HSE06 gives NTaV (No. 157) a N(E) within ~0.2 eV of E_F of 0.288 states/eV per atom.

HSE06 predicts that Pd3Se2 (No. 155) (at 10 GPa) (remark: without LO-TO splitting) has an ω_max(Γ) of 256 cm⁻¹.

PBEsol predicts that Ga3GdO6 (No. 146) (uniaxial [0001] strain of -1.2%) has an average transverse strain of 0.270 %.

PBEsol0 predicts that ordered K0.5Na0.5O3At (No. 146) has an ω_max(Γ) of the simulation cell of 764.7 cm⁻¹ and a formation energy referenced to the R3c phases of KO3At and NaO3At of 11.46 meV atom⁻¹.

MACE-MPA-0 (machine-learned potential) gives CdMn2TiO6 (R3) an average volume per atom of 11 Å³ per atom.

WC gives N6Sc5Y (No. 164) a N(E) within ~0.4 eV of E_F of 0.041 states/eV per atom.

r2SCAN+D3(BJ)-ATM gives Rb2ZrCl6 (R-3) (+3.6% biaxial strain in the (11-20) plane) an elastic strain energy of 6.313 meV atom⁻¹ and an avg. in-plane stress (+ = tension) of 0.835 GPa.

HISS predicts that Ag2Bi2O2SSe (No. 99) has a theoretical minimum vertical band gap of 1.924 eV.

r2SCAN gives CrB-type CaSi (-3% strain along [100], no Poisson relaxation) a N(E) within ~0.2 eV of E_F of 0.387 states/eV per atom, a mean carrier speed at the Fermi energy of 4.066 10⁵ m/s, a Drude ħω_p (rms average over x, y and z) of 2.969 eV, a direction-averaged ρλ of 27.76 10⁻¹⁶ Ω m², an elastic strain energy of 7.242 meV atom⁻¹ and a tension-positive uniaxial stress of -3.325 GPa.

HSE06 predicts that BNaO2 (No. 36) (uniaxial [010] strain of +1.5%) (remark: without LO-TO splitting) has an ω_max(Γ) of 1480 cm⁻¹.

MACE-MPA-0 (machine-learned potential) gives AuRhSn2 (No. 164) a bulk modulus B_0 of 100 GPa.

r2SCAN predicts that N3VW2 (No. 155) has an average volume per atom of 10 Å³ per atom.

r2SCAN+D3(BJ)-ATM predicts that ordered Cd2Sn0.5Si0.5O4 (No. 82) (cell parameters taken from Zn4SnSiO8) has a theoretical band gap of 1.3 eV.

r2SCAN predicts that B4WY (No. 191) has an average volume per atom of 10 Å³ per atom.

r2SCAN predicts that PdPt3S4 (Fmmm) has an average volume per atom of 19 Å³ per atom.

GLLB-SC gives BaSeI (Immm) (remark: doubtful) a direction-averaged hole mass m_h (harmonic mean) of 2.601 m_e.

rVV10 gives SSe5Sn2Zr (No. 156) a lowest zone-center optical phonon frequency (negative if imaginary) of 19.06 cm⁻¹.

LDA predicts that S2V3 (No. 139) (at 1.5 GPa) has a N(E) within ~0.2 eV of E_F of 0.696 states/eV per atom.

HSE06 gives Pd2SnY (No. 225) (at 5 GPa) a theoretical band gap of 0.0 eV. In experiments on Pd2SnY (D0_3 (BiF3 type), Fm-3m) at ambient pressure, the band gap is 0 eV (a metal, no gap).

PBEsol predicts that Mo2RhC (P63/mmc) (remark: without LO-TO splitting) has an ω_max(Γ) of 675 cm⁻¹.

MACE-MPA-0+D3(BJ) (machine-learned potential) gives AsIn3S3 (No. 8) (uniaxial [001] strain of +1.5%) an elastic strain energy of 0.852 meV atom⁻¹ and a tension-positive uniaxial stress of 0.658 GPa.

LDA predicts that NNbTa (No. 129) has an average volume per atom of 13 Å³ per atom.

r2SCAN gives Al3GaN5Y (No. 44) (cell parameters taken from InGaAl3N5) a mean nearest-neighbour distance of 1.927 Å and a mean Y-site bond distance (CN = 4) of 2.183 Å.

rSCAN predicts that Hf2MoRu (No. 123) has a formation enthalpy of -0.4 eV per atom.

SevenNet-l3i5 (machine-learned potential) predicts that ordered Zr0.5Ti0.5Zn2 (No. 47) has a G_VRH of 33.70 GPa, an E_VRH of 92.33 GPa, a ν_VRH of 0.370, an isotropic aggregate V_P of 4.908 km/s, a polycrystalline transverse sound velocity of 2.231 km/s and a θ_D from the mean sound velocity of 294.9 K.

MVS predicts that ordered Hg0.5Cd0.5Se0.25Te0.75 (No. 42) has an electron effective mass of 0.12 m_e.

PBEsol predicts that ordered MgSe0.6Te0.4 (No. 160) has a static dielectric constant of 8.

PBEsol gives C2SiTi (No. 156) a formation enthalpy of -0.1 eV per atom.

r2SCAN predicts that Cs2F6NaRh (No. 225) ((001) biaxial strain, ε = +4.5%) has a volumetric mass density of 4.780 g/cm³, a mean nearest-neighbour distance of 2.250 Å, a distance from fluorine to the closest atom in its first coordination shell of 1.996 Å, a maximum distance from F to its first-shell neighbors of 2.011 Å and a perpendicular strain ε_⊥ along the (001) normal of -3.191 %.

r2SCAN predicts that Fe3Ge2Pb (No. 187) has an average volume per atom of 17 Å³ per atom.

HSE06 predicts that CoGe2Ni4PdPt2Si2 (No. 107) has a N(E) within ~0.4 eV of E_F of 0.212 states/eV per atom, a G_VRH of 73.79 GPa, an E_VRH of 198.2 GPa, an ω_max(Γ) of the simulation cell of 416.4 cm⁻¹, a formation energy referenced to the P4mm phases of PdPtNi2GeSi and CoPtNi2GeSi of -10.61 meV atom⁻¹ and a ν_VRH of 0.343.

PET-OMAD-S (machine-learned potential) gives Cd3Mg2Te6Zn (No. 21) a G_VRH of 13.82 GPa, an E_VRH of 37.12 GPa, a ν_VRH of 0.343, an isotropic aggregate V_P of 3.356 km/s, a polycrystalline transverse sound velocity of 1.642 km/s and a θ_D from the mean sound velocity of 171.4 K.